Simulation summary

N12 predicts that Li2MgZnH6 (space group R3) (at 12 GPa) has a lowest zone-center optical phonon frequency (negative if imaginary) of 167.9 cm^-1, an average high-frequency dielectric constant of 5.022, a long-wavelength refractive index n_∞ averaged over polarisation directions of 2.241 and an optical birefringence (extraordinary minus ordinary) of 0.027.
PET-OMAD-S (machine-learned potential) gives AlAuZr (space group P63/mmc, #194) (-3% [11-20] uniaxial strain) a lowest zone-center optical phonon frequency (negative if imaginary) of -76.45 cm^-1.